Simulation summary

Calculations on InGaS3 (space group Cmc21) with r²SCAN and r²SCAN+rVV10 yield an electronic part of the relative permittivity (ε_el) of 5.96, a lattice contribution to the permittivity ε_latt of 4.42, a refr. index of 2.44, a birefringence magnitude of 0.295, a sub-bandgap reflectance of 0.175 and an electronic polarisability of 16.6 Å³ per formula unit.
With r²SCAN and r²SCAN+rVV10, we obtain for BaAu2SnS4 (space group C2221) an electronic part of the relative permittivity (ε_el) of 6.86, a lattice contribution to the permittivity ε_latt of 4.76, a refr. index of 2.62, a birefringence magnitude of 0.404, a sub-bandgap reflectance of 0.200 and an electronic polarisability of 31.9 Å³ per formula unit.
Calculations on Ba2NdMoO6 (space group P-1) with r²SCAN+U and HSE06 yield an electronic part of the relative permittivity (ε_el) of 4.58, a lattice contribution to the permittivity ε_latt of 34.9, a refr. index of 2.14, a birefringence magnitude of 0.032, a sub-bandgap reflectance of 0.132 and an electronic polarisability of 20.4 Å³ per formula unit.
With HSE06, we obtain for Bi3(TeO6)(BO3) (space group P63) an electronic part of the relative permittivity (ε_el) of 4.52, a refr. index of 2.13, a birefringence magnitude of 0.003, a sub-bandgap reflectance of 0.130 and an electronic polarisability of 25.4 Å³ per formula unit.
Calculations on cubic perovskite rubidium lead fluoride (space group Pm-3m) with r2SCAN (remark: has imaginary modes) yield an electronic part of the relative permittivity (ε_el) of 2.69, a refr. index of 1.64, a birefringence magnitude of 0.000, a sub-bandgap reflectance of 0.059, an electronic polarisability of 9.50 Å³ per formula unit and a maximum polar-mode LO frequency ω_LO of 372 cm^-1.
With r²SCAN and r²SCAN+rVV10, we obtain for Na2H2P2O6·6H2O (space group C2/c) an electronic part of the relative permittivity (ε_el) of 2.30, a lattice contribution to the permittivity ε_latt of 2.43, a refr. index of 1.52, a birefringence magnitude of 0.017, a sub-bandgap reflectance of 0.042 and an electronic polarisability of 19.2 Å³ per formula unit. Experimentally, Na2H2P2O6(H2O)6 (phase not stated) has a refractive index of 1.468 (at 589 nm, least principal value).
Calculations on Ca2MnFeO5 (space group Pnma) with HSE06 yield an electronic part of the relative permittivity (ε_el) of 4.35, a refr. index of 2.09, a birefringence magnitude of 0.032, a sub-bandgap reflectance of 0.124 and an electronic polarisability of 13.9 Å³ per formula unit.
Calculations on Sr3Te2S (space group P-3m1) with HSE06 yield an electronic part of the relative permittivity (ε_el) of 5.03, a refr. index of 2.24, a birefringence magnitude of 0.014, a sub-bandgap reflectance of 0.147 and an electronic polarisability of 27.5 Å³ per formula unit.
With HSE06, we obtain for K2P2O5F2 (space group C2/c) an electronic part of the relative permittivity (ε_el) of 2.06, a refr. index of 1.44, a birefringence magnitude of 0.034, a sub-bandgap reflectance of 0.032 and an electronic polarisability of 10.7 Å³ per formula unit.
With r²SCAN+U and HSE06, we obtain for 2H-BaMnO3 (space group P63/mmc) an electronic part of the relative permittivity (ε_el) of 4.54, a refr. index of 2.13, a birefringence magnitude of 0.494, a sub-bandgap reflectance of 0.131, an electronic polarisability of 8.85 Å³ per formula unit and a maximum polar-mode LO frequency ω_LO of 690 cm^-1.
With HSE06, we obtain for BaCa2PtO5 (space group Immm) an electronic part of the relative permittivity (ε_el) of 4.41, a refr. index of 2.10, a birefringence magnitude of 0.075, a sub-bandgap reflectance of 0.126 and an electronic polarisability of 16.1 Å³ per formula unit.
With r2SCAN, we obtain for rubidium magnesium phosphate (space group Pnma) (remark: has imaginary modes) an electronic part of the relative permittivity (ε_el) of 2.24, a refr. index of 1.50, a birefringence magnitude of 0.005, a sub-bandgap reflectance of 0.040, an electronic polarisability of 8.07 Å³ per formula unit and a maximum polar-mode LO frequency ω_LO of 1196 cm^-1.
Calculations on V3Si2O8 (space group Pc) with HSE06 yield an electronic part of the relative permittivity (ε_el) of 5.51, a refr. index of 2.35, a birefringence magnitude of 0.642, a sub-bandgap reflectance of 0.162 and an electronic polarisability of 18.8 Å³ per formula unit.
With r²SCAN+U and HSE06, we obtain for CaNiH3BP2O10 (space group C2/c) (remark: has imaginary modes) an electronic part of the relative permittivity (ε_el) of 2.70, a refr. index of 1.64, a birefringence magnitude of 0.043, a sub-bandgap reflectance of 0.059, an electronic polarisability of 15.1 Å³ per formula unit and a maximum polar-mode LO frequency ω_LO of 3691 cm^-1.
Calculations on cesium alanate (space group Pnma) with HSE06 yield an electronic part of the relative permittivity (ε_el) of 2.48, a refr. index of 1.58, a birefringence magnitude of 0.004, a sub-bandgap reflectance of 0.050 and an electronic polarisability of 9.34 Å³ per formula unit.
With r²SCAN and r²SCAN+rVV10, we obtain for KAs4O6I (space group P6/mmm) an electronic part of the relative permittivity (ε_el) of 4.10, a lattice contribution to the permittivity ε_latt of 6.01, a refr. index of 2.02, a birefringence magnitude of 0.381, a sub-bandgap reflectance of 0.115 and an electronic polarisability of 26.3 Å³ per formula unit.
With r2SCAN, we obtain for CuZn2AlSe4 (space group I-42m) an electronic part of the relative permittivity (ε_el) of 6.73, a lattice contribution to the permittivity ε_latt of 2.58, a refr. index of 2.59, a birefringence magnitude of 0.004, a sub-bandgap reflectance of 0.197 and an electronic polarisability of 27.8 Å³ per formula unit.
With r2SCAN, we obtain for rock-salt silver(I) chloride an electronic part of the relative permittivity (ε_el) of 4.52, a lattice contribution to the permittivity ε_latt of 6.44, a refr. index of 2.13, a birefringence magnitude of 0.000, a sub-bandgap reflectance of 0.130 and an electronic polarisability of 5.50 Å³ per formula unit. In experiments on it, the electronic permittivity is 3.97 and the refractive index is 1.98 (face centered cubic, at 10000 nm).
With r²SCAN and r²SCAN+rVV10, we obtain for BiInSn2S5 (space group Cmc21) (remark: has imaginary modes) an electronic part of the relative permittivity (ε_el) of 10.9, a refr. index of 3.29, a birefringence magnitude of 0.355, a sub-bandgap reflectance of 0.285, an electronic polarisability of 41.0 Å³ per formula unit and a maximum polar-mode LO frequency ω_LO of 349 cm^-1.
Calculations on Y3CuSiS7 (space group P63) with HSE06 yield an electronic part of the relative permittivity (ε_el) of 6.45, a refr. index of 2.54, a birefringence magnitude of 0.047, a sub-bandgap reflectance of 0.189 and an electronic polarisability of 37.2 Å³ per formula unit.
With HSE06, we obtain for KZnAs (space group P-6m2) an electronic part of the relative permittivity (ε_el) of 7.46, a refr. index of 2.73, a birefringence magnitude of 0.995, a sub-bandgap reflectance of 0.215 and an electronic polarisability of 12.6 Å³ per formula unit.
With HSE06, we obtain for marcasite-type osmium diphosphide an electronic part of the relative permittivity (ε_el) of 14.4, a refr. index of 3.79, a birefringence magnitude of 0.271, a sub-bandgap reflectance of 0.339 and an electronic polarisability of 8.65 Å³ per formula unit.
With HSE06, we obtain for AuAlSe2 (space group Ibam) an electronic part of the relative permittivity (ε_el) of 6.47, a refr. index of 2.54, a birefringence magnitude of 0.329, a sub-bandgap reflectance of 0.190 and an electronic polarisability of 14.8 Å³ per formula unit.
With r²SCAN+U and HSE06, we obtain for FeSnWO6 (space group C2/c) an electronic part of the relative permittivity (ε_el) of 5.33, a lattice contribution to the permittivity ε_latt of 18.1, a refr. index of 2.31, a birefringence magnitude of 0.326, a sub-bandgap reflectance of 0.157 and an electronic polarisability of 14.3 Å³ per formula unit.
Calculations on ilmenite TiSnO3 with r²SCAN and r²SCAN+rVV10 yield an electronic part of the relative permittivity (ε_el) of 5.72, a lattice contribution to the permittivity ε_latt of 17.1, a refr. index of 2.39, a birefringence magnitude of 0.218, a sub-bandgap reflectance of 0.168 and an electronic polarisability of 11.1 Å³ per formula unit.
Calculations on Ba2Y(BO3)2Cl (space group P21/m) with HSE06 yield an electronic part of the relative permittivity (ε_el) of 3.01, a refr. index of 1.74, a birefringence magnitude of 0.086, a sub-bandgap reflectance of 0.072 and an electronic polarisability of 18.4 Å³ per formula unit.
Calculations on BaVO3Cl (space group Pnma) with HSE06 yield an electronic part of the relative permittivity (ε_el) of 3.64, a refr. index of 1.91, a birefringence magnitude of 0.238, a sub-bandgap reflectance of 0.098 and an electronic polarisability of 11.4 Å³ per formula unit.
With HSE06, we obtain for CaGeTe2 (space group Pm) an electronic part of the relative permittivity (ε_el) of 11.8, a refr. index of 3.44, a birefringence magnitude of 0.694, a sub-bandgap reflectance of 0.302 and an electronic polarisability of 22.8 Å³ per formula unit.
With r2SCAN, we obtain for K2B6H6 (space group Fm-3m) an electronic part of the relative permittivity (ε_el) of 2.76, a lattice contribution to the permittivity ε_latt of 2.31, a refr. index of 1.66, a birefringence magnitude of 0.000, a sub-bandgap reflectance of 0.062 and an electronic polarisability of 14.9 Å³ per formula unit.
Calculations on CaInMo2O8 (space group I-4) with HSE06 yield an electronic part of the relative permittivity (ε_el) of 4.86, a refr. index of 2.20, a birefringence magnitude of 0.137, a sub-bandgap reflectance of 0.141 and an electronic polarisability of 19.6 Å³ per formula unit.
With r2SCAN, we obtain for CaBi2S2F4 (space group I4/mmm) (remark: has imaginary modes) an electronic part of the relative permittivity (ε_el) of 7.77, a refr. index of 2.79, a birefringence magnitude of 1.019, a sub-bandgap reflectance of 0.223, an electronic polarisability of 24.5 Å³ per formula unit and a maximum polar-mode LO frequency ω_LO of 431 cm^-1.
Calculations on strontium germanate (space group Pm-3m) with HSE06 yield an electronic part of the relative permittivity (ε_el) of 4.00, a refr. index of 2.00, a birefringence magnitude of 0.000, a sub-bandgap reflectance of 0.111 and an electronic polarisability of 6.57 Å³ per formula unit.